Calculations on interstitial chlorine in niobium monocarbide [Fm-3m, No. 225] (Cl kicks out one C and occupies its site, HCl and H2 partial pressures of 1 bar each, neglecting compound formation) with r2SCAN meta-GGA (remark: not checked against measurements; the defect's cell may have distorted, which slightly raises its energy; the small cell strains the interstitial, raising its energy) yield a base-10 logarithm of the solid solubility of chlorine at 100 °C in atoms per matrix atom of -106.9, a base-10 logarithm of the solid solubility of chlorine at 400 °C in atoms per matrix atom of -61.0 and a base-10 logarithm of the solid solubility of chlorine at 800 °C in atoms per matrix atom of -39.5. With LAK ΔSCF on r2SCAN geometries, we obtain for an O atom (of a hydroxyl; neighbours Zn at 2.06 Å (which has 4 O), In at 2.17 Å (5 O), In at 2.50 Å (6 O); H at 0.985 Å; 0.98 Å from the defect) at two interstitial H from a split H2 (charge 0; as one H on metal and a hydroxyl; the metals nearest to either H are Zn at 1.7 Å, Zn at 1.8 Å, Zn at 2.2 Å, In at 2.6 Å and In at 2.8 Å) in non-crystalline In–Ga–Zn oxide with [In]:[Ga]:[Zn] = 2:1:3 (remark: a learned potential made the glass) an O 1s BE shift vs. mean O BE of the defect-free film of 1.67 eV.